Simulation summary

According to r2SCAN, Hf2Ru3Sb2 (R3m) has a maximum longitudinal piezoelectric modulus e of 0.31 C/m², a maximum longitudinal piezoelectric strain constant of 1.8 pC/N, a highest shear-mode piezoelectric charge coefficient of 3.8 pC/N, an abs(dh) of 0.5 pC/N, a maximum longitudinal piezoelectric voltage coefficient g33* of 4.8 mV m/N and a highest thickness coupling coefficient k_t² of 0.1 %.